First-principles data

At the PET-OMAD-S (machine-learned potential) level, LaAg<sub>2</sub>SnGe(100) (I4mm) (film thickness 4.4 Å) shows a surface energy γ of 0.96 J m-2.
At the DFT (r2SCAN) level, Pt<sub>3</sub>GeBi<sub>5</sub>(10-10) (P31m) (film thickness 17.1 Å) shows a surface energy γ of 0.63 J m-2.
At the HISS level, the (010) surface of Rb2SrSn2Se4 (C2/m) (4.2 Å film) (remark: doubtful: it includes the strain energy of another functional's geometry) shows a surface energy γ of 0.24 J m-2.
According to EAM (force field), the (100) surface of Fe4Pt2Pd2Ni (C2/m) (10.7 Å film) has a surface energy γ of 2.17 J m-2.
At the hybrid DFT (HSE06) level, Y<sub>4</sub>SnTe<sub>4</sub>(010) (C2/m) (film thickness 8.6 Å) (remark: doubtful: it includes the strain energy of another functional's geometry) shows a surface energy γ of 0.76 J m-2.
At the DFT (r2SCAN) level, the (110) surface of LaYPdCu (F-43m) (7.5 Å film) shows a surface energy γ of 0.94 J m-2.
According to PET-OMat-S (machine-learned potential), LiFeCl<sub>4</sub>(100) (I-4) (film thickness 8.4 Å) has a surface energy γ of 0.07 J m-2.
At the hybrid DFT (HSE06) level, Sr<sub>2</sub>SiO<sub>4</sub>(010) (Fddd) (film thickness 7.6 Å) shows a surface energy γ of 1.15 J m-2.
According to r2SCAN+SOC, the (001) surface of BeTlCl3 (C2/m) (10.5 Å film) (remark: doubtful: it includes the strain energy of another functional's geometry) has a surface energy γ of 0.05 J m-2.
According to MS2, KLi<sub>2</sub>As(010) (Pmmn) (film thickness 9.9 Å) (remark: doubtful: it includes the strain energy of another functional's geometry) has a surface energy γ of 0.43 J m-2.
According to BLYP, the (100) surface of CuZrP2 (P4/nmm) (3.6 Å film) (remark: doubtful: it includes the strain energy of another functional's geometry) has a surface energy γ of 0.93 J m-2.
According to DFT (r2SCAN), Ba<sub>3</sub>Zn<sub>4</sub>Ge<sub>2</sub>(110) (C2/m) (film thickness 16.5 Å) has a surface energy γ of 0.79 J m-2.
At the DFT (r2SCAN) level, the (100) surface of CaAg2SiSe4 (I222) (14.1 Å film) (remark: doubtful: the cells may differ in a second way, such as a distortion that only some of them made, so their differences needn't come from the stated change) shows a surface energy γ of 0.29 J m-2.
At the PET-OMat-S (machine-learned potential) level, Ba<sub>2</sub>TiSe<sub>4</sub>(100) (I4/mmm) (film thickness 12.3 Å) shows a surface energy γ of 0.34 J m-2.
According to DFT-PBEsol, the (110) surface of Ti2MoAl (P4/mmm) (13.7 Å film) has a surface energy γ of 2.32 J m-2.
At the DFT (r2SCAN) level, IrSiTe(001) (P2<sub>1</sub>/c) (film thickness 11.6 Å) shows a surface energy γ of 1.16 J m-2.